Task: estimate the r2SCAN result for an O atom (bonded to 3 In and 1 Zn; 2.94 Å from the defect) at interstitial H (charge -1; as H on metal; nearest metals In at 1.8 Å, Zn at 2.4 Å, Zn at 2.5 Å, In at 2.8 Å and Zn at 3.0 Å) in a-InGaZnO (In:Ga:Zn = 2:1:3) (remark: such values missed their lab check; a learned potential made the glass; usually not the lowest form at this charge).
Answer: ¹⁷O NMR quadrupolar coupling parameter C_Q 3.28 MHz and quadrupolar asymmetry 0.42

Q: What does r2SCAN give for an O atom (bonded to 3 Ga; 2.81 Å from the defect) at an O vacancy with one H 2.6 Å away (charge -1; as H on metal; the missing O was bonded to 1 In and 2 Ga; the metals nearest to the vacant site are Ga at 1.4 Å, In at 1.9 Å, Ga at 2.1 Å, Zn at 3.1 Å and Ga at 3.4 Å) in amorphous In-Ga-Zn oxide (In:Ga:Zn = 1:4:1) (remark: such values missed their lab check; a learned potential made the glass; metals trap two of the electrons, and in HSE06 such forms are almost never as stable as charge +1)?
A: The ¹⁷O NMR quadrupolar coupling parameter C_Q is 4.22 MHz and the quadrupolar asymmetry is 0.58.

Task: estimate the HSE06 on r2SCAN geometries result for an O atom (bonded to 2 In, 1 Ga and 1 Zn; 2.74 Å from the defect) at an O vacancy with one H 2.9 Å away (charge -1; as H on metal; the missing O was bonded to 2 In, 1 Ga and 1 Zn; the metals nearest to the vacant site are Ga at 1.6 Å, In at 1.9 Å, Zn at 2.3 Å, In at 2.3 Å and Zn at 3.0 Å) in a-InGaZnO (In:Ga:Zn = 2:1:1) (remark: such values missed their lab check; a learned potential made the glass; it may ionize in a larger cell; metals trap two of the electrons, and in HSE06 such forms are almost never as stable as charge +1).
Answer: ¹⁷O NMR quadrupolar coupling parameter C_Q -3.34 MHz

Q: What does HSE06 on r2SCAN geometries give for an O atom (bonded to 1 In, 1 Ga and 1 Zn; 2.70 Å from the defect) at an O vacancy holding one H (charge +1; as H on metal; the missing O was bonded to 4 Zn; nearest metals Zn at 1.9 Å, Zn at 1.9 Å, Zn at 1.9 Å, Zn at 2.2 Å and Ga at 3.4 Å) in a-InGaZnO (In:Ga:Zn = 5:1:6) (remark: such values missed their lab check; a learned potential made the glass)?
A: The ¹⁷O NMR quadrupolar coupling parameter C_Q is 4.17 MHz.

Task: estimate the LAK on r2SCAN geometries result for an O atom (bonded to 3 Ga; 2.67 Å from the defect) at interstitial H (charge -1; as H on metal; nearest metals Ga at 1.6 Å, Ga at 2.7 Å, Ga at 3.2 Å, Ga at 3.2 Å and Zn at 3.4 Å) in non-crystalline Ga-Zn oxide of metal composition Ga:Zn = 5:1 (remark: such values missed their lab check; a learned potential made the glass; usually not the lowest form at this charge; includes a lasting rearrangement of the glass).
Answer: ¹⁷O NMR quadrupolar coupling parameter C_Q 4.78 MHz

Q: What does HSE06 on r2SCAN geometries give for an O atom (bonded to 2 Ga and 1 Zn at 1.82 to 2.06 Å) in non-crystalline Ga-Zn oxide of metal composition Ga:Zn = 2:1 (pristine structure from quench run 8) (remark: such values missed their lab check; a learned potential made the glass; the sign means little, as η is near 1)?
A: The ¹⁷O NMR quadrupolar coupling parameter C_Q is -5.52 MHz.

Task: estimate the HSE06 on r2SCAN geometries result for an O atom (bonded to 1 Ga and 2 Zn; 3.79 Å from the defect) at interstitial H (charge -1; as H on metal; nearest metals Ga at 1.5 Å, Ga at 2.7 Å, Ga at 2.8 Å, Ga at 3.2 Å and Zn at 3.3 Å) in low-density amorphous structure of InGaZnO4 at 5.53 grams per cubic centimetre (remark: such values missed their lab check; a learned potential made the glass; usually not the lowest form at this charge; includes a lasting rearrangement of the glass).
Answer: ¹⁷O NMR quadrupolar coupling parameter C_Q 5.32 MHz

Task: estimate the HSE06 on r2SCAN geometries result for an O atom (bonded to 2 In and 1 Zn at 2.02 to 2.12 Å) in amorphous In-Zn oxide (In:Zn = 1:2) (defect-free, quenched sample 6) (remark: such values missed their lab check; a learned potential made the glass).
Answer: ¹⁷O NMR quadrupolar coupling parameter C_Q 4.74 MHz

Q: What does HSE06 on r2SCAN geometries give for an O atom (bonded to 4 Zn; 3.16 Å from the defect) at interstitial H (charge +1; as a hydroxyl; nearest metals Zn at 2.4 Å, Zn at 2.4 Å, Zn at 2.5 Å, Zn at 2.7 Å and In at 2.7 Å) in a-InGaZnO (In:Ga:Zn = 1:1:4) (remark: such values missed their lab check; a learned potential made the glass; the sign means little, as η is near 1)?
A: The ¹⁷O NMR quadrupolar coupling parameter C_Q is 2.11 MHz.

Q: What does LAK on r2SCAN geometries give for an O atom (neighbours Zn at 1.94 Å (which has 4 O), Ga at 1.95 Å (4 O), Zn at 1.99 Å (4 O), Zn at 2.06 Å (5 O); 3.65 Å from the defect) at interstitial H (charge -1; as H on metal; nearest metals Zn at 1.7 Å, Ga at 1.7 Å, Ga at 2.7 Å, Zn at 2.8 Å and Zn at 3.1 Å) in non-crystalline Ga-Zn oxide of metal composition Ga:Zn = 1:2 (remark: such values missed their lab check; a learned potential made the glass; usually not the lowest form at this charge)?
A: The ¹⁷O NMR quadrupolar coupling parameter C_Q is 2.11 MHz and the quadrupolar asymmetry is 0.57.

Task: estimate the r2SCAN result for an O atom (bonded to 2 In and 2 Zn at 1.93 to 2.24 Å) in non-crystalline In-Zn oxide of metal composition In:Zn = 2:1 (pristine structure from quench run 6) (remark: such values missed their lab check; a learned potential made the glass).
Answer: ¹⁷O NMR quadrupolar coupling parameter C_Q 3.80 MHz and quadrupolar asymmetry 0.84

Task: estimate the HSE06 on r2SCAN geometries result for an O atom (bonded to 3 Ga at 1.87 to 1.92 Å) in non-crystalline In-Ga oxide of metal composition In:Ga = 1:5 (pristine structure from quench run 3) (remark: such values missed their lab check; a learned potential made the glass).
Answer: ¹⁷O NMR quadrupolar coupling parameter C_Q 5.51 MHz

Q: What does HSE06 on r2SCAN geometries give for an O atom (bonded to 2 In and 1 Ga; to 2 In and 2 Ga without the defect; 2.49 Å from the defect) at interstitial H (charge -1; as H on metal; nearest metals Ga at 1.6 Å, In at 2.3 Å, In at 2.9 Å, In at 3.5 Å and In at 3.6 Å) in non-crystalline In-Ga oxide of metal composition In:Ga = 2:1 (remark: such values missed their lab check; a learned potential made the glass; usually not the lowest form at this charge; includes a lasting rearrangement of the glass)?
A: The ¹⁷O NMR quadrupolar coupling parameter C_Q is 4.83 MHz.

Q: What does HSE06 on r2SCAN geometries give for an O atom (bonded to 2 In and 1 Ga at 1.83 to 2.17 Å) in a-InGaZnO (In:Ga:Zn = 2:3:1) (pristine structure from quench run 7) (remark: such values missed their lab check; a learned potential made the glass)?
A: The ¹⁷O NMR quadrupolar coupling parameter C_Q is 5.57 MHz.

Q: What does HSE06 on r2SCAN geometries give for an O atom (bonded to 1 In and 2 Ga; 2.73 Å from the defect) at an O vacancy (charge 0; the missing O was bonded to 3 In and 1 Ga; nearest metals In at 1.7 Å, Ga at 1.8 Å, In at 2.2 Å, In at 2.6 Å and Ga at 3.0 Å) in non-crystalline In-Ga oxide of metal composition In:Ga = 1:1 (remark: such values missed their lab check; a learned potential made the glass)?
A: The ¹⁷O NMR quadrupolar coupling parameter C_Q is 6.12 MHz.

Q: What does HSE06 on r2SCAN geometries give for an O atom (bonded to 3 In and 1 Ga; 3.72 Å from the defect) at interstitial H (charge -1; as H on metal; nearest metals In at 1.8 Å, In at 2.2 Å, Zn at 2.8 Å, In at 3.2 Å and Ga at 3.4 Å) in a-InGaZnO (In:Ga:Zn = 3:2:1) (remark: such values missed their lab check; a learned potential made the glass; usually not the lowest form at this charge)?
A: The ¹⁷O NMR quadrupolar coupling parameter C_Q is 3.52 MHz.

Task: estimate the r2SCAN result for an O atom (bonded to 1 Ga and 2 Zn at 1.83 to 1.99 Å) in amorphous Ga-Zn oxide (Ga:Zn = 1:1) (defect-free, quenched sample 6) (remark: such values missed their lab check; a learned potential made the glass; the sign means little, as η is near 1).
Answer: ¹⁷O NMR quadrupolar coupling parameter C_Q 3.99 MHz and quadrupolar asymmetry 0.98

Task: estimate the r2SCAN result for an O atom (bonded to 4 Zn; to 5 Zn without the defect; 3.00 Å from the defect) at an O vacancy holding two H (charge +2; as one H on metal and a hydroxyl; the missing O was bonded to 1 Ga and 3 Zn; nearest metals Ga at 1.7 Å, Zn at 2.1 Å, Zn at 2.1 Å, Zn at 2.3 Å and Zn at 3.4 Å) in non-crystalline Ga-Zn oxide of metal composition Ga:Zn = 1:5 (remark: such values missed their lab check; a learned potential made the glass; the sign means little, as η is near 1).
Answer: ¹⁷O NMR quadrupolar coupling parameter C_Q -1.90 MHz and quadrupolar asymmetry 0.91

Q: What does HSE06 on r2SCAN geometries give for an O atom (bonded to 1 In and 3 Ga; to 1 In and 2 Ga without the defect; 3.77 Å from the defect) at interstitial H (charge -1; as a hydroxyl; nearest metals Ga at 2.3 Å, In at 2.5 Å, In at 2.5 Å, In at 2.8 Å and Ga at 3.1 Å) in non-crystalline In-Ga oxide of metal composition In:Ga = 1:2 (remark: such values missed their lab check; a learned potential made the glass; metals trap two of the electrons, and in HSE06 such forms are almost never as stable as charge +1; includes a lasting rearrangement of the glass)?
A: The ¹⁷O NMR quadrupolar coupling parameter C_Q is -2.04 MHz.

Q: What does r2SCAN give for an O atom (bonded to 3 In; 2.55 Å from the defect) at an O vacancy holding one H (charge +1; as H on metal; the missing O was bonded to 4 In; nearest metals In at 2.1 Å, In at 2.2 Å, In at 2.2 Å, In at 2.4 Å and In at 3.8 Å) in non-crystalline In-Zn oxide of metal composition In:Zn = 5:1 (remark: such values missed their lab check; a learned potential made the glass; includes a lasting rearrangement of the glass)?
A: The ¹⁷O NMR quadrupolar coupling parameter C_Q is 5.60 MHz and the quadrupolar asymmetry is 0.62.

Task: estimate the r2SCAN result for an O atom (of a hydroxyl; neighbours Zn at 1.98 Å (which has 4 O), Zn at 2.05 Å (4 O), Zn at 2.08 Å (4 O); H at 0.997 Å; 1.0 Å from the defect) at interstitial H (charge +1; as a hydroxyl; nearest metals Zn at 2.4 Å, Zn at 2.4 Å, Zn at 2.5 Å, Ga at 2.6 Å and Zn at 2.6 Å) in a-InGaZnO (In:Ga:Zn = 1:3:6) (remark: such values missed their lab check; a learned potential made the glass).
Answer: ¹⁷O NMR quadrupolar coupling parameter C_Q -3.81 MHz and quadrupolar asymmetry 0.44

Q: What does HSE06 on r2SCAN geometries give for an O atom (bonded to 2 Ga and 1 Zn; 2.91 Å from the defect) at an O vacancy holding one H (charge -1; as H on metal; the missing O was bonded to 1 In and 2 Zn; nearest metals Zn at 1.7 Å, Zn at 1.9 Å, In at 2.3 Å, Ga at 3.3 Å and Ga at 3.7 Å) in a-InGaZnO (In:Ga:Zn = 1:2:1) (remark: such values missed their lab check; a learned potential made the glass; metals trap two of the electrons, and in HSE06 such forms are almost never as stable as charge +1)?
A: The ¹⁷O NMR quadrupolar coupling parameter C_Q is 6.07 MHz.

Task: estimate the r2SCAN result for an O atom (bonded to 3 In and 1 Zn at 2.02 to 2.25 Å) in a-InGaZnO (In:Ga:Zn = 3:1:1) (pristine structure from quench run 7) (remark: such values missed their lab check; a learned potential made the glass).
Answer: ¹⁷O NMR quadrupolar coupling parameter C_Q 2.62 MHz and quadrupolar asymmetry 0.62